| Compound | Symmetry | Functional | Theoretical density [g cm⁻³] | Decomposition energy ΔEd (compound minus competing phases) [meV atom⁻¹] | Cohesive energy of the solid [eV/atom] | Fermi-level density of states [per eV per atom] |
|---|---|---|---|---|---|---|
| Mn3NiZnB4 | Imm2 | r²SCAN | 6.77 | 88 | 4.81 | 0.37 |